First-principles data

| compound | space group | theory | DOS(EF) [per eV per atom] |
|---|---|---|---|
| Sc3Pd4Ga | P4/mmm | r²SCAN | 0.54 |